Calculations on one Kr atom in amorphous AlN (at one cell's bottleneck, centred 0.98 Å from the nearest atom of the undisturbed glass, closest contact Kr to Al 2.46 Å) with r2SCAN+rVV10 (remark: a learned potential made the glass; bonds of the glass change; a lower path may be missing) yield a distance covered in the barrier-crossing hop of 0.9 Å, a maximum net displacement of a glass atom in the jump over the barrier of 1.6 Å, a diffusion barrier of that individual hop from its less stable site, with coarser settings of 0.48 eV and a single-jump Ea from the more stable side (coarser settings) of 1.44 eV.
With r2SCAN+rVV10, we obtain for one CH4 molecule in low-k organosilicate glass (SiCOH) with a 1:3 CH3:Si ratio (Si30C10O55H30 supercell) (bottleneck geometry for a single cell: centre to nearest atom of the empty glass 1.74 Å, shortest guest–glass separation H···H 2.02 Å) (remark: the glass is a bond-switching model) a distance covered in the barrier-crossing hop of 5.6 Å, a maximum net displacement of a glass atom in the jump over the barrier of 0.2 Å, a diffusion barrier of that individual hop from its less stable site, with coarser settings of 0.33 eV and a single-jump Ea from the more stable side (coarser settings) of 0.37 eV.
Calculations on one Ne atom in methylated silica glass (SiCOH) with equal numbers of methyl groups and Si atoms (simulation cell Si22C22O33H66) (at the bottleneck of one simulation cell, centered 1.28 Å from the nearest atom of the unperturbed glass, shortest guest–host contact Ne···H 2.22 Å) with r2SCAN+rVV10 (remark: the glass is a bond-switching model) yield a distance covered in the barrier-crossing hop of 5.4 Å, a maximum net displacement of a glass atom in the jump over the barrier of 0.5 Å, a diffusion barrier of that individual hop from its less stable site, with coarser settings of 0.19 eV and a single-jump Ea from the more stable side (coarser settings) of 0.33 eV.
With r2SCAN+rVV10, we obtain for one He atom in amorphous Al2O3 (at one cell's bottleneck, in a ring of 4 Al and 4 O atoms, centred 1.82 Å from the nearest atom of the undisturbed glass, closest contact He to O 1.96 Å) (remark: a learned potential made the glass) a distance covered in the barrier-crossing hop of 3.8 Å, a maximum net displacement of a glass atom in the jump over the barrier of 0.2 Å, a diffusion barrier of that individual hop from its less stable site, with coarser settings of 0.47 eV and a single-jump Ea from the more stable side (coarser settings) of 1.95 eV.
Calculations on one Cl2 molecule in Si42C10O64 model of amorphous silicon oxycarbide containing 9 at.% carbon and no hydrogen (at the bottleneck of one simulation cell, within a ring of 12 Si, 2 C and 10 O, centered 2.88 Å from the nearest atom of the unperturbed glass, shortest contact Cl···O 2.93 Å) with r2SCAN+rVV10 (remark: the glass is a bond-switching model; for the intact gas, which may also react with the glass; the top is approximate, as no saddle converged) yield a distance covered in the barrier-crossing hop of 3.1 Å, a maximum net displacement of a glass atom in the jump over the barrier of 0.2 Å, a diffusion barrier of that individual hop from its less stable site, with coarser settings of 0.06 eV and a single-jump Ea from the more stable side (coarser settings) of 0.27 eV.
Calculations on one NH3 molecule in PSG with a cation fraction P/(P + Si) of 1/9 (model Si32P4O74) (bottleneck of one cell, ring = 7 Si + 7 O, d(bottleneck center–nearest atom) = 2.44 Å in the unperturbed host, guest–host d_min = 2.03 Å for H···O) with r2SCAN+rVV10 (remark: the glass is a bond-switching model) yield a distance covered in the barrier-crossing hop of 3.2 Å, a maximum net displacement of a glass atom in the jump over the barrier of 0.4 Å, a diffusion barrier of that individual hop from its less stable site, with coarser settings of 0.22 eV and a single-jump Ea from the more stable side (coarser settings) of 0.91 eV.
With r2SCAN+rVV10, we obtain for one H2O molecule in glassy HfSiO4 (at the bottleneck of one simulation cell, within a ring of 2 Hf, 5 Si and 7 O, centered 1.82 Å from the nearest atom of the unperturbed glass, shortest contact H···O 1.77 Å) (remark: a learned potential made the glass; for the intact gas, which may also react with the glass) a distance covered in the barrier-crossing hop of 2.3 Å, a maximum net displacement of a glass atom in the jump over the barrier of 0.6 Å, a diffusion barrier of that individual hop from its less stable site, with coarser settings of 0.08 eV and a single-jump Ea from the more stable side (coarser settings) of 1.23 eV.
Calculations on one H2 molecule in glassy TiO2 (bottleneck of one cell, ring = 5 Ti + 5 O, d(bottleneck center–nearest atom) = 1.83 Å in the unperturbed host, guest–host d_min = 1.97 Å for H···O) with r2SCAN+rVV10 (remark: a learned potential made the glass; for the intact gas, which may also react with the glass) yield a distance covered in the barrier-crossing hop of 2.6 Å, a maximum net displacement of a glass atom in the jump over the barrier of 0.6 Å, a diffusion barrier of that individual hop from its less stable site, with coarser settings of 0.08 eV and a single-jump Ea from the more stable side (coarser settings) of 1.25 eV.
Calculations on one Kr atom in amorphous porous organosilicate (SiCOH) with a 2:3 molar ratio of methyl groups to silicon (Si27C18O45H54 structural model) (at the bottleneck of one simulation cell, centered 2.49 Å from the nearest atom of the unperturbed glass, shortest guest–host contact Kr···H 2.95 Å) with r2SCAN+rVV10 (remark: the glass is a bond-switching model) yield a distance covered in the barrier-crossing hop of 2.3 Å, a maximum net displacement of a glass atom in the jump over the barrier of 0.7 Å, a diffusion barrier of that individual hop from its less stable site, with coarser settings of 0.00 eV and a single-jump Ea from the more stable side (coarser settings) of 0.08 eV.
With r2SCAN+rVV10, we obtain for one H2 molecule in non-crystalline SiCN hydrogenated to 39 at.% H (cell formula Si36N22C28H54) (site: one cell's bottleneck, ring: 13 Si, 10 C, 3 N, center to nearest atom of undisturbed glass: 1.99 Å, shortest contact: H–H 2.13 Å) (remark: the glass is a bond-switching model) a distance covered in the barrier-crossing hop of 5.4 Å, a maximum net displacement of a glass atom in the jump over the barrier of 0.1 Å, a diffusion barrier of that individual hop from its less stable site, with coarser settings of 0.31 eV and a single-jump Ea from the more stable side (coarser settings) of 0.32 eV.
With r2SCAN+rVV10, we obtain for one He atom in glassy ZrO2 (bottleneck of one cell, ring = 4 Zr + 4 O, d(bottleneck center–nearest atom) = 1.55 Å in the unperturbed host, guest–host d_min = 2.03 Å for He···O) (remark: a learned potential made the glass; bonds of the glass change) a distance covered in the barrier-crossing hop of 4.6 Å, a maximum net displacement of a glass atom in the jump over the barrier of 0.2 Å, a diffusion barrier of that individual hop from its less stable site, with coarser settings of 1.03 eV and a single-jump Ea from the more stable side (coarser settings) of 1.17 eV.
With r2SCAN+rVV10, we obtain for one Ne atom in FSG (SiOF) with 7 at.% F (modeled as Si36F8O68) (in one cell's bottleneck window, ringed by 8 silicon and 8 oxygen atoms, centered 1.78 Å from the nearest atom of the unperturbed matrix, closest approach 2.37 Å between neon and fluorine) (remark: the glass is a bond-switching model; the top is approximate, as no saddle converged) a distance covered in the barrier-crossing hop of 4.4 Å, a maximum net displacement of a glass atom in the jump over the barrier of 0.5 Å, a diffusion barrier of that individual hop from its less stable site, with coarser settings of 0.16 eV and a single-jump Ea from the more stable side (coarser settings) of 0.44 eV.